1. rhombohedral Br3 Cl3 K2 Se1 in R-3m: PBE+D3(BJ) (remark: doubtful) me* 0.43 m₀
2. In3P2As in I-4m2: DFT (PBEsol) (remark: doubtful: the gap is so narrow that the bands may be inverted) me* 0.02 m₀
3. Sn2Ge2TeS5 in P21: GLLB-SC me* 0.96 m₀
4. orthorhombic Al1 O6 Y3 in Cmc2_1: DFT (r2SCAN) me* 0.61 m₀
5. orthorhombic Al4 Hf1 O10 Zr1 in Amm2: mBJ me* 4.55 m₀
6. triclinic Be2 Cd1 Te6 Zn3 in P1: DFT (PBE) me* 0.13 m₀
7. tetragonal Br6 Cd1 Cs2 Pb1 in P4/mmm: DFT (PBE) me* 0.30 m₀
8. rhombohedral Ga1 In1 S3 in R3c: SCAN me* 0.12 m₀
9. CsRb3As4O8 in Pm: DFT (PBEsol) (remark: doubtful) me* 2.57 m₀
10. HfSnS4 in Imma: LAK me* 0.46 m₀
11. orthorhombic O4 Sn3 Zn1 in Pmm2: r²SCAN+D3(BJ) me* 0.47 m₀
12. orthorhombic Nb2 O5 in Pbam: DFT (PBE) me* 0.99 m₀ [experiment: Nb2 O5 (α): electron mass = 4 m_e (oxygen-deficient, n-type, Seebeck effect)]